ordered Sr0.5Ca0.5TiO3 [Cmcm], under biaxial strain of -1.5% in the (010) plane | rigid-ion Morse (force field) | strain energy E_s: 4.138 meV/atom | ⟨σ_∥⟩ (tension positive): -3.792 GPa
Ge1 Hf1 Ni1 [F-43m], under biaxial strain of +1% in the (001) plane | MACE-MPA-0+D3(BJ) (machine-learned potential) | strain energy E_s: 2.652 meV/atom | ⟨σ_∥⟩ (tension positive): 2.571 GPa
ZrRuCo5Ge6 [Cmm2], -3% biaxial strain in the (010) plane | MACE-MPA-0 (machine-learned potential) | strain energy E_s: 30.99 meV/atom | ⟨σ_∥⟩ (tension positive): -12.95 GPa
ordered Ta0.5Nb0.5P [Pmm2], under biaxial strain of -0.5% in the (010) plane | MACE-MPA-0 (machine-learned potential) | strain energy E_s: 0.924 meV/atom | ⟨σ_∥⟩ (tension positive): -1.921 GPa
Ba2SrTi3O9 [Cmmm], +1.5% biaxial strain in the (001) plane | rigid-ion Morse (force field) | strain energy E_s: 3.718 meV/atom | ⟨σ_∥⟩ (tension positive): 3.093 GPa
C, ultrathin sheet, uniaxial ΔL/L_0 = -1% along the in-plane direction orthogonal to a shortest lattice vector | r2SCAN (remark: doubtful: the k-mesh, or the interpolation on it, may be too coarse) | strain energy E_s: 2.933 meV/atom | uniaxial stress (tension positive): -3.404 N/m
LiBr, sheet, +3.2% biaxial strain in its plane | PET-OMat-S (machine-learned potential) | strain energy E_s: 7.186 meV/atom | mean in-plane 2D stress (positive = tensile): 0.838 N/m
Mg2H2O3, sheet, +1.5% biaxial strain in its plane | PET-OMat-S+D3(BJ) (machine-learned potential) | strain energy E_s: 3.178 meV/atom | mean in-plane 2D stress (positive = tensile): 2.690 N/m
Pb2CGe [P63mc], +2.4% uniaxial strain along [1-100] | MACE-MPA-0 (machine-learned potential) | strain energy E_s: 2.010 meV/atom | uniaxial stress σ (positive in tension): 1.106 GPa
face-centered tetragonal In, under biaxial strain of +1.5% in the (001) plane | PET-OMAD-S (machine-learned potential) (remark: doubtful) | strain energy E_s: 0.228 meV/atom | ⟨σ_∥⟩ (tension positive): 0.099 GPa
HfZrCN [P21/m], +2.25% shear strain between [100] and [010] | MACE-MPA-0 (machine-learned potential) | strain energy E_s: 3.426 meV/atom | shearing stress (τ): 3.959 GPa
2H-SnS2, under biaxial strain of -0.8% in the (0001) plane | PET-OMAD-S+D3(BJ) (machine-learned potential) | strain energy E_s: 1.230 meV/atom | ⟨σ_∥⟩ (tension positive): -1.152 GPa
TiTa [Cmmm], -1.6% uniaxial strain along [100] | EAM (force field) | strain energy E_s: 0.931 meV/atom | uniaxial stress σ (positive in tension): -1.020 GPa
Si6C5Ge [Cm], -0.5% biaxial strain in the (001) plane | PET-OMAD-S (machine-learned potential) | strain energy E_s: 0.797 meV/atom | ⟨σ_∥⟩ (tension positive): -2.233 GPa
ordered Sn0.75Ge0.25Te0.75Se0.25 [R3m], under biaxial strain of -3% in the (0001) plane, other dimensions fixed | r2SCAN | strain energy E_s: 15.64 meV/atom | ⟨σ_∥⟩ (tension positive): -2.719 GPa
Ge2 Se3 Sn1 [C2/m], under biaxial strain of +1.5% in the (010) plane | LDA | strain energy E_s: 4.153 meV/atom | ⟨σ_∥⟩ (tension positive): 1.906 GPa
Sc5AlN6 [C2/m], -1% biaxial strain in the (001) plane | PBE | strain energy E_s: 3.498 meV/atom | ⟨σ_∥⟩ (tension positive): -4.730 GPa
ordered K0.5Li0.5NbO3 [R3m], under biaxial strain of +1.6% in the (0001) plane | PET-OMat-S (machine-learned potential) | strain energy E_s: 3.252 meV/atom | ⟨σ_∥⟩ (tension positive): 1.842 GPa
PdSn [Pnma], +1% biaxial strain in the (100) plane | r2SCAN (remark: doubtful) | strain energy E_s: 1.066 meV/atom
ordered Zr0.25Ti0.75O2 [P-4m2], under biaxial strain of -2.4% in the (001) plane | rigid-ion Morse (force field) | strain energy E_s: 15.62 meV/atom | ⟨σ_∥⟩ (tension positive): -8.580 GPa
ordered Mg0.375Zn0.625O [Pm], +2.25% shear, axes [001] and [010] | PBE | strain energy E_s: 0.828 meV/atom | shearing stress (τ): 0.955 GPa
Ba2 Ca1 O9 Ti3 [Amm2], under biaxial strain of +1.5% in the (001) plane, other dimensions fixed | MACE-MPA-0+D3(BJ) (machine-learned potential) | strain energy E_s: 6.467 meV/atom | ⟨σ_∥⟩ (tension positive): 5.255 GPa
ordered W0.5Mo0.5N [Pmma], under biaxial strain of +1.2% in the (010) plane | PET-OMat-S (machine-learned potential) | strain energy E_s: 6.582 meV/atom | ⟨σ_∥⟩ (tension positive): 8.384 GPa
rock-salt AgCl [Fm-3m], under biaxial strain of -3% in the (110) plane | RPBE | strain energy E_s: 4.318 meV/atom | ⟨σ_∥⟩ (tension positive): -0.855 GPa
Ce3 O8 Zr1 [C2/m], under biaxial strain of +1.5% in the (100) plane | PET-OMat-S (machine-learned potential) | strain energy E_s: 3.738 meV/atom | ⟨σ_∥⟩ (tension positive): 3.030 GPa
Sr2TiNbO6 [P4/mmm], +0.75% shear strain between [110] and [001] | CHGNet 0.3.0 (machine-learned potential) | strain energy E_s: 0.099 meV/atom | shearing stress (τ): 0.341 GPa
alpha-quartz SiO2 [P3121], -1% biaxial strain in the (0001) plane | Tersoff (force field) | strain energy E_s: 0.916 meV/atom | ⟨σ_∥⟩ (tension positive): -1.079 GPa
rutile GeO2 [P42/mnm], +1.5% strain along [001], no Poisson relaxation | rigid-ion Morse (force field) | strain energy E_s: 3.656 meV/atom | uniaxial stress σ (positive in tension): 8.139 GPa
Cl3 Cs1 Sr1 [P1], +2.25% shear, axes [100] and [010] | PET-OMat-S (machine-learned potential) (remark: doubtful) | strain energy E_s: 0.353 meV/atom | shearing stress (τ): 0.137 GPa
ordered In0.5Ga0.5Te [I222], under biaxial strain of +2% in the (010) plane, other dimensions fixed | PBEsol | strain energy E_s: 4.666 meV/atom | ⟨σ_∥⟩ (tension positive): 1.269 GPa
ordered W0.5Mo0.5Te2, ultrathin sheet, isotropic in-plane strain of +2% | PBEsol | strain energy E_s: 10.94 meV/atom | mean in-plane 2D stress (positive = tensile): 2.391 N/m
β-FeB [Pnma], -1% biaxial strain in the (001) plane | PET-OMat-S (machine-learned potential) | strain energy E_s: 2.245 meV/atom | ⟨σ_∥⟩ (tension positive): -4.580 GPa